The reaction O-H* + HfCl4 → O-HfCl3* + HCl at a full inhibitor layer of 1,2,4-triazole (bound by triazole + OH* → C2H2N3* + H2O; 3.4 per nm²) on amorphous SiO₂ with 4.1 OH/nm² (A = 1.45 nm² per cell) was studied in r2SCAN+rVV10 (remark: one patch of a glass that a learned potential made; the slab has a lower form), where its Bader charge of the reacting O atom at the transition state equals -1.51 e, its Bader charge of the reacting H atom at the transition state equals 0.46 e, its Bader charge of the reacting Hf atom at the transition state equals 2.50 e and its Bader charge of the reacting Cl atom at the transition state equals -0.49 e.

The etch step *Hf + *OH + HBr(g) → *Hf-Br + H2O(g) (HBr turning OH into H2O; once the site has reacted with 1 HBr) on clean monoclinic HfO₂(1̄11) surface (surface area of 1.31 nm² per cell) was studied in r2SCAN+rVV10, where its Bader charge of the reacting O atom at the transition state equals -1.29 e, its Bader charge of the reacting Br atom at the transition state equals -0.31 e and its Bader charge of the reacting H atom at the transition state equals 0.31 e.

Within r2SCAN+rVV10, the etch step CH3F(g) → CH3 (on 1 O) + F (on 1 Al) (CH3F breaking its C-F bond) on bare α-Al2O3(0001) (1.37 nm² cell) is found to have a Bader charge of the reacting O atom at the transition state of -1.72 e, a Bader charge of the reacting Al atom at the transition state of 2.59 e, a Bader charge of the reacting C atom at the transition state of 0.11 e and a Bader charge of the reacting F atom at the transition state of -0.81 e.